First-principles data

Formula  System  Functional  Remark  Fermi contact term for ¹¹⁵In [MHz]  Smallest-magnitude principal value of the ¹¹⁵In hyperfine tensor [MHz]  Intermediate-magnitude principal value of the ¹¹⁵In hyperfine tensor [MHz]  Largest-magnitude principal value of the ¹¹⁵In hyperfine tensor [MHz]
a-InGaZnO4 at a low density of 5.53 g/cm³  In atom (neighbours O at 2.10, 2.11, 2.17 and 2.24 Å; nearest metal Ga at 2.99 Å; 1.77 Å from the defect) with the most spin in its sphere at an O vacancy (charge +1; the missing O was bonded to 3 In and 1 Ga; nearest metals In at 1.8 Å, Ga at 2.0 Å, In at 2.5 Å, In at 2.6 Å and Zn at 3.2 Å)  LAK on r2SCAN geometries  not checked against measurements; a learned potential made the glass; the isotropic part lacks core polarization; this form is never the stable one in HSE06  1797  1719  1721  1952